Calculated properties

Q: What does HSE06 hybrid DFT give for a neutral nitrogen vacancy (next to 4 Hf and 2 Y) in Hf1 N3 Y2 (I4/mmm) (relative to the pure elements, supercell of 30 atoms) (remark: doubtful: it includes the strain energy of another functional's geometry)?
A: The formation energy is 3.62 eV.

Q: What does HSE06 hybrid DFT give for the C2 La6 N1 (010) surface (C2/m) (7.3 Å thick)?
A: The WF is 2.45 eV.

Q: What does r2SCAN meta-GGA give for ZrIn2Ga (I4/mmm)?
A: The E$_{f}$ is -0.40 eV per atom.

Task: estimate the r²SCAN+D4 result for Au8 Ba1 Cu4 (C2/m) (remark: doubtful).
Answer: mean density of states in a window of roughly ±0.4 eV centred on E$_{F}$ 0.240 states/eV per atom

Task: estimate the DFT (PBEsol) result for Se5 Sr1 Y4 (R$\bar{3}$m).
Answer: mean density of states in a window of roughly ±0.4 eV centred on E$_{F}$ 0.402 states/eV per atom

Task: estimate the r2SCAN meta-GGA result for Ba3 Ni2 O6 Zn1 (C2).
Answer: E$_{f}$ -2.04 eV per atom

Task: estimate the r2SCAN meta-GGA result for the Nb1 Ti1 (110) surface (P4/nmm) (6.9 Å thick).
Answer: WF 4.59 eV

Task: estimate the r2SCAN meta-GGA result for Ba1 Bi2 Ca1 Hg1 (Cmc2$_{1}$).
Answer: cell volume per atom 35.0 Å3/atom